First-principles data

Fe8Sn in I4/mmm by r2SCAN meta-GGA (remark: doubtful: it relaxed to a cell whose proportions differ from the given one's by over 8%) -> density of states within about 0.2 eV of the Fermi level 0.674 states/eV per atom, spin polarisation near the Fermi level -51.26 %, largest spin moment on one atom 2.866 μB
F6HfV in Fm-3m by DFT (PBEsol) -> largest spin moment on one atom 2.314 μB